Computed values

Q: What does DD-RSH-CAM give for phosphorus incorporated on the gallium sublattice (P_Ga) in cubic AsGa (remark: spin-orbit coupling matters here, and is left out)?
A: The ε(+2/+1) − E_v is 0.67 eV, the E_c − ε(+2/+1) is 0.90 eV, the ε(+1/0) − E_v is 0.97 eV and the E_c − ε(+1/0) is 0.60 eV.

Q: What does r2SCAN with HSE06 band edges + a hydrogenic model with r2SCAN's band mass give for boron incorporated on the oxygen sublattice (B_O) in anatase O2Ti (remark: an unsure finite-size correction; the host's gap is unsure)?
A: The ε(+5/+4) − E_v is 3.52 eV and the E_c − ε(+5/+4) is 0.11 eV.

Task: estimate the HISS result for palladium incorporated on the aluminum sublattice (Pd_Al) in α-Al2O3 in R-3c (net spin 1 μB at charge 0 and 2 μB at charge -1) (remark: this method missed its lab check).
Answer: ε(0/-1) − E_v 3.97 eV and E_c − ε(0/-1) 5.47 eV

Q: What does HISS give for the fluorine–hydrogen complex (F_i–H_i) in monoclinic HfO2 in P2_1/c (net spin 1 μB at charge +1 and 0 μB at charge 0) (remark: this method missed its lab check)?
A: The ε(+1/0) − E_v is 1.45 eV and the E_c − ε(+1/0) is 5.13 eV.

Task: estimate the DFT-r2SCAN result for a vacancy of Hf next to a vacancy of O in HfZrO4 in Pc (an ordered alloy, in its lowest form at each charge) (remark: not checked against measurements).
Answer: ε(-2/-3) − E_v 4.13 eV, pressure coefficient of ε(-2/-3) − E_V 8 meV/GPa and rate of change with pressure of E_C − E_T for the (-2/-3) level 5 meV/GPa

Task: estimate the r2SCAN+rVV10 result for Nb_S in free-standing monolayer 2H-MoS2 (remark: such values missed their lab check).
Answer: ε(+1/0) − E_v 0.73 eV, E_c − ε(+1/0) 1.04 eV, Fermi-level position of the +1/0 charge-state transition, with the vacuum level as zero -5.43 eV, ε(0/-1) − E_v 2.00 eV, E_c − ε(0/-1) -0.23 eV and Fermi-level position of the 0/-1 charge-state transition, with the vacuum level as zero -4.16 eV

Task: estimate the DFT-HSE06 result for a molybdenum interstitial (Mo_i) in α-GaN (net spin 2 μB at charge +2 and 1 μB at charge +1).
Answer: ε(+2/+1) − E_v 2.42 eV and E_c − ε(+2/+1) 0.79 eV

Q: What does HISS give for Co on Ga's site in InGaZnO4 in P2/m (with its cations ordered, net spin 3 μB at charge +1 and 4 μB at charge 0) (remark: the spin is unsure; this method missed its lab check)?
A: The ε(+1/0) − E_v is 0.54 eV and the E_c − ε(+1/0) is 3.50 eV.

Q: What does rev-vdW-DF2 give for SH on Se's site in free-standing monolayer InSe (remark: depends on the cell's size; one charge is never the lowest in HSE06 (negative U); such values missed their lab check)?
A: The ε(0/-1) − E_v is 1.00 eV, the E_c − ε(0/-1) is 0.46 eV and the Fermi-level position of the 0/-1 charge-state transition, with the vacuum level as zero is -5.15 eV.

Task: estimate the DFT-r2SCAN result for the selenium–selenium complex (Se_Si–Se_Si) in diamond cubic Si in Fd-3m (net spin 1 μB at charge +1 and 0 μB at charge 0) (remark: depends on the cell's size; this method missed its lab check).
Answer: ε(+1/0) − E_v 0.65 eV and E_c − ε(+1/0) 0.12 eV

Q: What does DFT-HSE06 give for Pb on S's site in free-standing monolayer 2H-WS2 (remark: such values missed their lab check)?
A: The ε(+2/+1) − E_v is -0.51 eV, the E_c − ε(+2/+1) is 2.87 eV, the Fermi-level position of the +2/+1 charge-state transition, with the vacuum level as zero is -6.62 eV, the ε(+1/0) − E_v is 0.48 eV, the E_c − ε(+1/0) is 1.88 eV and the Fermi-level position of the +1/0 charge-state transition, with the vacuum level as zero is -5.63 eV.

Task: estimate the DFT-HSE06 result for N on O's site in beta-Ga2O3 in C2/m (on the 4i site with 3 Ga neighbours at a mean 1.87 Å) (remark: the host's gap may be too narrow; not checked against measurements).
Answer: ε(+1/0) − E_v 1.66 eV, E_c − ε(+1/0) 2.57 eV, ε(0/-1) − E_v 2.98 eV and E_c − ε(0/-1) 1.25 eV
As measured, Ga2O3 (β, C2/m) has a defect level above the valence band of 0.165 eV (film, for N, acceptor).